[LAK on r²SCAN geometries] amorphous oxide of In and Ga in the atomic ratio 1:2, In atom (neighbours O at 2.04, 2.04, 2.07 and 2.17 Å; nearest metal Ga at 3.10 Å; 4.2 Å from the defect) at an O vacancy holding one H (charge 0; as H on metal; the missing O was bonded to 1 In and 2 Ga; nearest metals Ga at 1.8 Å, In at 2.2 Å, Ga at 2.3 Å, Ga at 3.3 Å and Ga at 3.7 Å) (remark: not checked against measurements; a learned potential made the glass; the isotropic part lacks core polarization; this form is never the stable one in HSE06): isotropic ¹¹⁵In hyperfine coupling = 50.8 MHz, principal ¹¹⁵In hyperfine value (smallest in size) = 49.7 MHz, principal ¹¹⁵In hyperfine value (middle in size) = 49.7 MHz, principal ¹¹⁵In hyperfine value (largest in size) = 53.0 MHz